Simulation summary

We ran vdW-DF2 on a (001) slab of Hf$_{2}$Zr$_{3}$N$_{5}$ (hafnium zirconium nitride) [I4/mmm, #139] (11.3-Å-thick slab) (remark: doubtful: it includes the strain energy of another functional's geometry) and found that its surface energy is 1.28 J/m2.
We ran LDA on a (110) slab of Ba$_{2}$IrAuGe (barium iridium gold germanide) [P4/nmm, #129] (8.7-Å-thick slab) (remark: doubtful: it includes the strain energy of another functional's geometry) and found that its surface energy is 0.86 J/m2.
We ran r2SCAN on the (10-11) surface of Ir3Sn4 [R-3m] (10.7 Å film) and found that its surface energy is 1.10 J/m2.
We ran PBEsol on intermetallic VW(001) surface [P4/nmm, #129] (12.2-Å-thick slab) and found that its surface energy is 4.16 J/m2.
We ran MACE-MPA-0 (machine-learned potential) on a (100) slab of MgY$_{2}$S$_{3}$ (magnesium yttrium sulfide) [I4/mmm, #139] (7.6-Å-thick slab) and found that its surface energy is 0.85 J/m2.
We ran optB88-vdW on intermetallic LuAgSn(10-10) surface [P6$_{3}$mc, #186] (8.0-Å-thick slab) (remark: doubtful: it includes the strain energy of another functional's geometry) and found that its surface energy is 1.19 J/m2.
When a (100) slab of RbO$_{8}$ (rubidium oxide) [C2/m, #12] (10.5-Å-thick slab) is calculated with PBEsol, the surface energy is 0.04 J/m2.
When a (10-11) slab of vanadium(III) sulfide (V$_{2}$S$_{3}$) [R-3c, #167] (9.3-Å-thick slab) is calculated with MACE-MPA-0 (machine-learned potential), the surface energy is 0.72 J/m2.
When intermetallic Sc$_{2}$Ag$_{3}$Ga$_{2}$(110) surface [Cmmm, #65] (12.0-Å-thick slab) is calculated with r2SCAN, the surface energy is 1.22 J/m2.
We ran rVV10 on a (0001) slab of Au$_{2}$Sb (gold antimonide) [P6$_{3}$/mmc, #194] (8.6-Å-thick slab) (remark: doubtful: it includes the strain energy of another functional's geometry) and found that its surface energy is 1.15 J/m2.
When the (10-11) surface of PdCu2Sn4 [R-3m] (7.3 Å film) is calculated with r2SCAN, the surface energy is 0.67 J/m2.
We ran PBEsol on intermetallic ScZrAl(110) surface [I4mm, #107] (11.1-Å-thick slab) and found that its surface energy is 1.62 J/m2.
When the (110) surface of ScZrInGa [P4mm] (6.5 Å film) is calculated with PBEsol, the surface energy is 1.33 J/m2.
We ran r2SCAN on the (001) surface of Mn4GeS8 [F-43m] (4.6 Å film) and found that its surface energy is 0.16 J/m2.
We ran PET-OMat-S (machine-learned potential) on the (100) surface of Fe4Pt2Pd3 [C2/m] (8.0 Å film) and found that its surface energy is 1.96 J/m2.
When a (100) slab of Cs$_{2}$PdTe$_{2}$ (cesium palladium telluride) [Immm, #71] (8.1-Å-thick slab) is calculated with r2SCAN, the surface energy is 0.45 J/m2.
When the (110) surface of Lu2Ge2O7 [C2/m] (16.1 Å film) is calculated with MACE-MPA-0+D3(BJ) (machine-learned potential), the surface energy is 1.21 J/m2.
When intermetallic Pt$_{4}$Cu$_{3}$Al$_{3}$(11-20) surface [P3m1, #156] (4.2-Å-thick slab) is calculated with HSE06 (remark: doubtful: it includes the strain energy of another functional's geometry), the surface energy is 1.32 J/m2.
We ran LDA on a (100) slab of PuRu$_{2}$Si$_{2}$ (plutonium ruthenium silicide) [I4/mmm, #139] (6.1-Å-thick slab) (remark: doubtful: it includes the strain energy of another functional's geometry) and found that its surface energy is 2.42 J/m2.
We ran optB88-vdW on the (110) surface of CaYPt2 [Fm-3m] (9.7 Å film) (remark: doubtful: it includes the strain energy of another functional's geometry) and found that its surface energy is 1.20 J/m2.
We ran SevenNet-0 (machine-learned potential) on a (001) slab of Na$_{4}$UO$_{5}$ (sodium uranium oxide) [I4/m, #87] (6.9-Å-thick slab) and found that its surface energy is 0.42 J/m2.
When intermetallic Y$_{3}$Pt(001) surface [Pnma, #62] (16.1-Å-thick slab) is calculated with vdW-DF2 (remark: doubtful: it includes the strain energy of another functional's geometry), the surface energy is 1.05 J/m2.
When the (101) surface of Cs2SCl4Br2 [I4/mmm] (11.9 Å film) is calculated with r²SCAN+D3(BJ)+SOC, the surface energy is 0.16 J/m2.
We ran r2SCAN on intermetallic Rh$_{4}$InSn$_{6}$(001) surface [I-42m, #121] (9.7-Å-thick slab) and found that its surface energy is 0.95 J/m2.
When Hf$_{4}$In$_{2}$BN(10-10) surface [P-3m1, #164] (14.4-Å-thick slab) is calculated with r2SCAN, the surface energy is 2.31 J/m2.
We ran EAM (force field) on intermetallic ZrTi$_{2}$Ni$_{9}$(0001) surface [R-3m, #166] (12.5-Å-thick slab) and found that its surface energy is 1.76 J/m2.
When the (11-20) surface of Be2HgZnTe4 [P3m1] (8.3 Å film) is calculated with PET-MAD-S 1.6 (machine-learned potential), the surface energy is 0.20 J/m2.
We ran mBEEF on AcZnPO(100) surface [P4/nmm, #129] (10.2-Å-thick slab) (remark: doubtful: it includes the strain energy of another functional's geometry) and found that its surface energy is 0.84 J/m2.
We ran HSE06 on the (100) surface of La5P4S [I4/mmm] (8.4 Å film) (remark: doubtful: it includes the strain energy of another functional's geometry) and found that its surface energy is 1.23 J/m2.
We ran PET-OMat-S (machine-learned potential) on intermetallic WPtNi(110) surface [I4mm, #107] (5.8-Å-thick slab) and found that its surface energy is 2.55 J/m2.
When Cd$_{4}$HgS$_{4}$Se(010) surface [Imm2, #44] (6.3-Å-thick slab) is calculated with PBEsol, the surface energy is 0.40 J/m2.
When anti-rutile dititanium nitride(101) surface (10.2-Å-thick slab) is calculated with N12 (remark: doubtful: it includes the strain energy of another functional's geometry), the surface energy is 2.75 J/m2.